DFT results

Calculations on intermetallic NiRhPt2 (P4/mmm) with r2SCAN meta-GGA yield a density of electronic states at ε_F of 1.17 per eV per atom.